Within rev-vdW-DF2, TiTaSeTe3 (P3m1, No. 156) is found to have a volume of 25.9 Å³/atom.
Ta2Nb2WC5 (R-3m) (-2% biaxial strain in the (0001) plane) was studied in r2SCAN, where its volume equals 10.8 Å³/atom.